DFT results

- KAgZn3O4 [Cm, #8]: DFT (PBEsol) (remark: without LO-TO splitting) highest-frequency Γ mode without LO–TO splitting 580 cm-1